Simulation summary

[HSE06] MgPaI6 (space group C2/m): theoretical smallest valence-to-conduction band separation at the same k-point = 2.94 eV
[r²SCAN] NbRuGa (space group P-62m): reflectance at 450 nm = 56 %, reflectance at 550 nm = 59 %, reflectance at 633 nm = 60 %, reflectance at 650 nm = 60 %